orthorhombic GaAlN2(010) surface (space group No. 33), 9.4 Å slab | TASK | EA: 2.0 eV